α-cristobalite SiO2(101) with OSiMe3 and OH coverages of 2.4 and 2.4 nm⁻², surface C atom (bonded to 3 H, and to N of the adsorbate; 0.4 Å below the adsorbate-free surface's top heavy atom) beside reacted N2O (turned into CH3N2O (with CH3 from the slab, on Si)), surface coverage 0.61 nm⁻²
functional: r²SCAN on r²SCAN+rVV10 geometries
remark: one of several forms of this termination; other products may be lower
initial-state Bader charge of C (no core hole): 0.28 e
Bader charge on C in the core-hole state, including the charge of the hole: -0.78 e